Calculated properties

Q: What does HISS give for an O vacancy with added NH near the a-SiO2/a-InGaZnO4 interface (within non-crystalline InGaZnO4, 6.4 Å from interface no. 1) (remark: one site in one model; a metastable level in HSE06; the glass itself may hold the carrier; the passivant doesn't stay bonded at the defect; includes a wider rearrangement of the stack; an unsure charge correction; the same calculation in HSE06 missed its lab check)?
A: The E(+3/+2) − EV, with EV of amorphous InGaZnO4 is 2.93 eV.